Calculated properties

delta-Gd2Si2O7 (Pnma)
functional: r2SCAN
remark: without LO-TO splitting
highest phonon wavenumber at q = 0 (without LO–TO splitting): 1040 cm-1

La2O2Te (I4/mmm)
functional: r2SCAN
remark: without LO-TO splitting
highest phonon wavenumber at q = 0 (without LO–TO splitting): 416 cm-1